Computed values

When diffusion of the pair of substitutional Mg and a vacancy on Si sites along the (112)[1-10] symmetric tilt grain boundary in C11b MoSi2 is calculated with r²SCAN (remark: not checked against measurements), the segregation energy relative to the same defect in bulk MoSi2 (negative = favourable) is -2.33 eV.